{"formula": "Li2Ba2ZrS5", "sg": "No. 12", "xc": "GW (G0W0@r2SCAN)", "theoretical E_g^dir [eV]": 2.676}
{"formula": "burnt lime (CaO)", "case": "at 12 GPa", "xc": "CAM-B3LYP", "theoretical E_g^dir [eV]": 8.967, "observed": "CaO (NaCl structure, Fm-3m) at ambient pressure: smallest direct gap = 6.88 eV (2 K, at X)"}
{"formula": "ordered BeS0.8Te0.2", "sg": "No. 119", "xc": "HSE06", "theoretical E_g^dir [eV]": 2.630, "direction-averaged hole mass m_h (harmonic mean) [mₑ]": 0.431}
{"formula": "AgCu2PS4", "sg": "No. 121", "xc": "PBEsol", "theoretical E_g^dir [eV]": 1.225}
{"formula": "Ga3PSb2", "sg": "No. 119", "case": "at 1.5 GPa", "xc": "PBEsol", "theoretical E_g^dir [eV]": 0.161}
{"formula": "KCuC2", "sg": "P4/mmm", "xc": "HSE06", "theoretical E_g^dir [eV]": 3.139, "direction-averaged hole mass m_h (harmonic mean) [mₑ]": 1.042, "isotropic shear modulus μ (Hill approximation) [GPa]": 16.09, "polycrystalline Young's modulus (Hill) [GPa]": 41.41, "elastic constant C11 [GPa]": 30.11, "elastic constant C12 [GPa]": 12.27}
{"formula": "Ga3P2As", "sg": "No. 156", "case": "-1.5% biaxial strain in the (0001) plane", "xc": "r2SCAN", "theoretical E_g^dir [eV]": 1.812}
{"formula": "MgCd3Hg2S6", "sg": "No. 156", "case": "+1.6% uniaxial strain along [11-20]", "xc": "HSE06", "theoretical E_g^dir [eV]": 1.318, "strain-induced change in total energy [meV atom⁻¹]": 1.043, "applied uniaxial stress (σ > 0 for tension) [GPa]": 0.833}
{"formula": "LaCN2F", "sg": "No. 63", "xc": "mBJ", "theoretical E_g^dir [eV]": 3.199}
{"formula": "AlGaS5", "sg": "No. 82", "xc": "PBEsol", "theoretical E_g^dir [eV]": 2.134}
{"formula": "MgBeZnSe3", "sg": "No. 156", "case": "+1.2% shear strain between [1-100] and [0001]", "xc": "r2SCAN+rVV10", "theoretical E_g^dir [eV]": 2.739}
{"formula": "LiMgRhH6", "sg": "No. 216", "xc": "HSE06", "theoretical E_g^dir [eV]": 5.147}
{"formula": "CsBrF2", "sg": "No. 166", "xc": "PBEsol", "theoretical E_g^dir [eV]": 3.188}
{"formula": "BeZn2Te3", "sg": "No. 156", "case": "at 1 GPa", "xc": "HSE06", "theoretical E_g^dir [eV]": 2.776}
{"formula": "Al3AsSb2", "sg": "No. 156", "case": "-1.6% biaxial strain in the (0001) plane", "xc": "MS0", "theoretical E_g^dir [eV]": 1.129}
{"formula": "Ca2SnSe3", "sg": "No. 164", "xc": "optB88-vdW", "theoretical E_g^dir [eV]": 1.534}
{"formula": "InB4P4Sb", "sg": "No. 82", "xc": "HISS", "theoretical E_g^dir [eV]": 2.482}
{"formula": "CsBaCO3F", "sg": "No. 187", "xc": "HSE06", "theoretical E_g^dir [eV]": 5.921}
{"formula": "ordered AlP0.5As0.5", "sg": "No. 122", "xc": "HSE06", "theoretical E_g^dir [eV]": 2.170}
{"formula": "SiCl3", "sg": "R-3", "case": "at 8 GPa", "xc": "RS-DDH", "theoretical E_g^dir [eV]": 7.302}
{"formula": "CsNa2CuO2", "sg": "I4/mmm", "xc": "LC-ωPBE", "theoretical E_g^dir [eV]": 8.928}
{"formula": "Na2PbGeBr6", "sg": "R3", "case": "at 3 GPa", "xc": "HSE06", "theoretical E_g^dir [eV]": 2.962}
{"formula": "KInS2", "sg": "R3m", "case": "on the lattice of TlInS2", "xc": "LDA", "theoretical E_g^dir [eV]": 2.064}
{"formula": "YGaSe3", "sg": "No. 156", "case": "on the lattice of YInSe3", "xc": "r2SCAN+D3(BJ)", "theoretical E_g^dir [eV]": 0.288}
{"formula": "Au2HgSiS2Se2", "sg": "C2", "case": "on the lattice of Ag2HgSiS2Se2", "xc": "r2SCAN", "theoretical E_g^dir [eV]": 1.729}
{"formula": "CaTaNbO6", "sg": "No. 8", "xc": "HSE06", "theoretical E_g^dir [eV]": 5.420}
{"formula": "AgSr2Br5", "sg": "No. 15", "xc": "HSE06", "theoretical E_g^dir [eV]": 3.567}
{"formula": "alpha-germanium(II) telluride", "sg": "No. 160", "case": "at 1.5 GPa", "xc": "HSE06", "theoretical E_g^dir [eV]": 0.883}
{"formula": "LaLuV2O8", "sg": "I-4m2", "case": "-0.5% biaxial strain in the (001) plane", "xc": "DD-r2SCANH", "theoretical E_g^dir [eV]": 5.536}
{"formula": "CaIn2O4", "sg": "Fd-3m", "xc": "DD-r2SCANH+SOC", "theoretical E_g^dir [eV]": 4.762, "observed": "CaIn2O4 (Pnma): band gap = 3.2 eV (powder, approximate, RuO2-loaded photocatalyst)"}
{"formula": "ordered AuBr0.5I0.5", "sg": "No. 113", "case": "+1% uniaxial strain along [110], other dimensions held", "xc": "LDA", "theoretical E_g^dir [eV]": 1.397}
{"formula": "Sb2S3", "sg": "P21/c", "xc": "HISS+SOC", "theoretical E_g^dir [eV]": 2.567, "observed": "Sb2S3 (Pnma): smallest direct gap = 1.72 eV (single crystal, optical absorption)"}